Task: estimate the HISS result for an As vacancy near the interface of pseudomorphic In0.5Ga0.5As on InP(001) (6.6 Å into the In0.5Ga0.5As from interface 1, at a site bonded to 2 Ga + 2 In) (remark: one site in one model; one charge is only metastable; not converged with the cell's size; the same calculation in HSE06 missed its lab check).
Answer: thermodynamic charge-state transition energy (+1/-1) from the valence band top of In₀.₅Ga₀.₅As 0.97 eV, thermodynamic charge-state transition energy (0/-1) from the valence band top of In₀.₅Ga₀.₅As 0.95 eV and thermodynamic charge-state transition energy (-1/-2) from the valence band top of In₀.₅Ga₀.₅As 1.42 eV